DFT results

monoclinic CdP4 (space group P2_1/c); WC (remark: doubtful: it includes the strain energy of another functional's geometry); ΔHf -0.07 eV per atom
tetragonal MgBe2ZnS4 (space group P-42m); HSE06; lattice parameter along the a axis 5.140 Å; lattice parameter c 5.325 Å; density 2.785 g/cm3; mean NN distance 2.204 Å; minimum first-shell coordination distance d_min of Zn 2.342 Å; maximum first-shell bond length around zinc 2.342 Å
monoclinic BiGaO3 (space group Cm), external pressure of 3 GPa; mTASK; calculated direct gap Eg,dir 4.378 eV
monoclinic Sn5C3Si2 (space group Cm); r2SCAN; average volume per atom 20.2 Å³ per atom
Hf2TiN2 (space group R-3m); PET-OMAD-S (machine-learned potential); minimum optical phonon frequency ω_min at the Γ point (imaginary modes negative) 92.24 cm^-1
orthorhombic Y2HfTi3Ir4 (space group C222), +1.6% strain applied along the [100] axis; LDA; DOS near EF (about ±0.2 eV) 0.974 states/eV per atom; strain energy 2.021 meV per atom; uniaxial tensile stress (negative in compression) 2.116 GPa
SrCaSi4 (space group P-3m1); r2SCAN-L; DOS near EF (about ±0.2 eV) 0.156 states/eV per atom
orthorhombic Ga2S2BrI (space group Pmm2); rVV10; average volume per atom 25.6 Å³ per atom
tetragonal Sn7Sb (space group I-42m); PBEsol; density 7.302 g/cm3; mean NN distance 3.016 Å; lattice parameter along the a axis 8.251 Å; lattice parameter c 6.365 Å; average distance from the Sb site to its 6 nearest neighbors 3.079 Å
plattnerite (PbO2), -1.5% strain applied along the [100] axis; r2SCAN; minimum optical phonon frequency ω_min at the Γ point (imaginary modes negative) 47.13 cm^-1
trigonal CsNaMoCl6 (space group P312), (0001)-plane biaxial strain: -2.4%; HSE06; maximum local spin moment 1.709 μB
B2Cl3I3 (space group P-6), at 1 GPa; optPBE-vdW; average volume per atom 32.1 Å³ per atom